Calculated properties

## B4N2PAs in R3m, -1% uniaxial strain along [0001]
GFN1-xTB (tight binding) results
volume: 9.2 Å³ per atom